Computed values

Formula, System, Theory, Remark, Stable charge state with the Fermi level at the VBM of monoclinic HfO2 [e], q_stable (EF at CBM of m-HfO2) [e]
"near-interfacial V_O defect containing 2 added F atoms, m-HfO2(001) on a-SiO2", "defect depth 0.7 Å from interface 1, host m-HfO2", TASK, one site in one model; shallow levels aren't counted; includes a wider rearrangement of the stack, 2, 0.00